Simulation summary

With r²SCAN+rVV10, we obtain for polar orthorhombic (Pca21) ZrO₂ with Ti on 12.5% of the cation sites ((001) film, -2% epitaxial strain, one Zr₂₈Ti₄O₆₄ SQS supercell) a Z*(Ti), mean of 5.28 e, a Z*(Zr), mean of 5.42 e and a Z*(O), mean of -2.70 e.